Computed values

| compound | case | theory | remark | result |
|---|---|---|---|---|
| atomic H adsorbed on Al/Ni-terminated NiAl(110) precovered with 6.4 O per nm² | 0.94 nm² cell | optB88-vdW//rev-vdW-DF2 | the same calculation in rev-vdW-DF2 missed its lab check on clean surfaces; the search may have missed a lower arrangement of the layer | formation energy w.r.t. H2 gas -0.24 eV; change in adsorption energy relative to the clean surface (positive = weaker binding) 0.01 eV |
| O_i near the a-HfO2/a-Al2O3 interface | 1.7 Å into the amorphous Al2O3 from interface 1, bonded to 2 Al + 1 Hf at charge +2, bonded to 3 Al at charge -2, Fermi level at the VBM of amorphous HfO2, against O2 molecules | hybrid DFT (HSE06) | one site in one model; its depth differs with its charge; not checked against measurements | defect formation energy in charge state -1 3.40 eV |
| SiH3SiH2 adsorbed on Ir(111) precovered with 1.9 hfac per nm² | 1.61 nm² cell, hfac: hexafluoroacetylacetonate | r2SCAN+rVV10//rev-vdW-DF2 | the same calculation in rev-vdW-DF2 missed its lab check on clean surfaces; an adsorbed state may be short-lived; only a state on top of the layer, and a chemisorbed one may have been missed | energy of formation from SiH4(g) and H2(g) 1.48 eV |
| interstitial O near the interface of amorphous HfO2 on monolayer WS2 | 0.1 Å into the monolayer WS2 from interface 1, bonded to 1 S at charge 0, bonded to 1 H + 1 Hf at charge -2, Fermi level at the VBM of monolayer WS2, against O2 molecules | HISS | one site in one model; the defect moves or rebonds away from this site; not checked against measurements | defect formation energy in charge state -2 1.88 eV |
| Si on C's site near the interface of nitrided SiO2 on the polar faces of 4H-SiC | 0.4 Å into the 4H-SiC from interface 2, the C face, (000-1), of 4H-SiC against nitrided SiO2, at a site bonded to 1 O + 3 Si, Fermi level at the VBM of 4H-SiC, against Si and graphite | DFT (r2SCAN) | one site in one model; a charge may be bound only by the small cell; not checked against measurements | defect formation energy in charge state -1 3.37 eV; defect formation energy in charge state -2 6.86 eV |
| atomic O adsorbed on Al/Co-terminated CoAl(110) precovered with 6.6 AlCl per nm² | 0.91 nm² cell | rev-vdW-DF2 | this method missed its lab check on clean surfaces | energy of formation from H2O(g) and H2(g) -0.65 eV; change in adsorption energy relative to the clean surface (positive = weaker binding) 0.12 eV |
| Ga replacing Hf near the interface of an amorphous HfO2 layer on amorphous InGaZn4O7 | 1.2 Å into the amorphous HfO2 from interface 2, at a site bonded to 6 O, Fermi level at the VBM of amorphous InGaZn4O7, against α-Ga and hcp Hf | hybrid DFT (HSE06) | one site in one model; not converged with the cell's size; a hybrid's energy for a metal is a doubtful reference; not checked against measurements | defect formation energy in charge state -1 7.72 eV |
| near-interfacial V_O in an amorphous La2O3/HfO2 bilayer, both layers amorphous | 4.3 Å into the amorphous HfO2 from interface 1, at a site bonded to 3 Hf, Fermi level at the VBM of amorphous La2O3, against O2 molecules | DFT (r2SCAN) | one site in one model; a nearby site is lower; a lower state of another sort isn't counted; includes a wider rearrangement of the stack; a lower structure may be missing; not checked against measurements | defect formation energy in charge state +2 2.64 eV |
| Al(C2H5)(MeCp) adsorbed on Al-terminated D023-ZrAl3(110) | - | r2SCAN+rVV10//rev-vdW-DF2 | the same calculation in rev-vdW-DF2 missed its lab check; some starts fell apart, so it may be short-lived | formation energy (reference species: Al(s), CH4(g), H2(g)) 7.33 eV |
| Rh(EtCp) adsorbed on Rh(100) | - | r2SCAN+rVV10//rev-vdW-DF2 | the same calculation in rev-vdW-DF2 missed its lab check | formation energy (reference species: Rh(s), CH4(g), H2(g)) 5.90 eV |
| Ni(Me-amd) adsorbed on Si-terminated NiSi2(111) precovered with 5.2 Cl per nm² | 1.15 nm² cell, Me-amd: N,N'-dimethylacetamidinate | optB88-vdW//rev-vdW-DF2 | the same calculation in rev-vdW-DF2 missed its lab check on clean surfaces | formation energy w.r.t. Ni(s) + CH4(g) + NH3(g) + H2(g) 2.01 eV; change in adsorption energy relative to the clean surface (positive = weaker binding) -0.24 eV |
| interstitial H near the interface of amorphous Al2O3 on ZnO(11-20) | 0.8 Å into the ZnO from interface 1, bonded to 1 O at charge +1, bonded to 2 Zn at charge -1, Fermi level at the VBM of ZnO, against H2 molecules | hybrid DFT (HSE06) | one site in one model; not converged with the cell's size; its depth differs with its charge; not checked against measurements | defect formation energy in charge state +1 -2.34 eV |